Calculated properties

compound & symmetry & case & theory & phonon thermal conductivity in the a direction inside one 100 nm grain [W/m·K] & intragrain lattice thermal conductivity along b for a grain size of 100 nm [W/m·K] & intragrain lattice thermal conductivity along c for a grain size of 100 nm [W/m·K] \\
\hline
scandium(III) telluride & R$\bar{3}$, no. 148 & at T = 600 K & r²SCAN+rVV10 & 1.4 & 1.4 & 1.1 \\